First-principles data

AlN, hydrogen interstitial adjacent to a calcium-for-aluminum substitution (Hᵢ–Ca_Al), charge +1, spin 1/2, about C1 symmetry, nucleus: N with 4 Al at 1.86 to 1.90 Å, 2.8 Å from the atom with the most spin / HSE06 / integrated p spin density inside the atomic PAW sphere: 0.044 electrons
α-Al₂O₃ (R3̄c), zinc-for-aluminum substitution adjacent to a nitrogen-for-oxygen substitution (ZnAl–NO), charge 0, spin 1, about C1 symmetry, nucleus: O with 4 Al at 1.85 to 2.01 Å, 2.63 Å from the atom with the most spin / HSE06 / integrated p spin density inside the atomic PAW sphere: 0.037 electrons